{"formula": "Bi2O4RbTl", "sg": "C2, no. 5", "case": "[100] axis strained uniaxially by -1%", "xc": "PBE+D3(BJ)", "hole conductivity effective mass (directional harmonic mean) [mₑ]": 2.058}
{"formula": "KS2Y", "sg": "R-3m, no. 166", "xc": "r2SCAN", "hole conductivity effective mass (directional harmonic mean) [mₑ]": 0.602}
{"formula": "PdRu3", "sg": "Pm-3m, no. 221", "xc": "PET-OMat-S (machine-learned potential)", "GH [GPa]": 155.4, "VRH-averaged elastic modulus E [GPa]": 389.7, "elastic stiffness coefficient c11 [GPa]": 419.1, "elastic stiffness coefficient c12 [GPa]": 186.4, "elastic stiffness coefficient c44 [GPa]": 188.6, "Poisson's ratio (Voigt–Reuss–Hill average)": 0.254}
{"formula": "rock-salt NaF", "sg": "Fm-3m", "case": "+2% biaxial strain in the (111) plane", "xc": "PET-OMat-S+D3(BJ) (machine-learned potential)", "elastic strain energy [meV/atom]": 2.612, "avg. in-plane stress (+ = tension) [GPa]": 1.686}